At the DFT-PBEsol level, an indium-on-aluminum substitution (InAl) in corundum (Al₂O₃) (uncharged) shows an In–O interatomic distance (3 closest O neighbours) of 2.01 Å, an In–O stretching force constant for the 3 nearest O neighbors of 13.6 eV/Å², an In–O distance (4th to 6th nearest O atoms) of 2.19 Å and a k_stretch(In–O) for the 4th–6th nearest O of 4.9 eV/Å².
At the DFT-HSE06 level, In on Zr's site in monoclinic ZrO2 [P21/c] (charge -1) shows a d(In–O) to the closest O atom of 2.09 Å, an In–O stretching force constant for the nearest O atom of 6.9 eV/Å², a distance between In and its 2nd closest neighboring O atom of 2.13 Å, a bond-stretching force constant between indium and its 2nd closest oxygen atom of 5.5 eV/Å², a separation between indium and its 3rd closest neighbouring oxygen atom of 2.17 Å and an In–O stretching force constant for the 3rd nearest O atom of 3.9 eV/Å².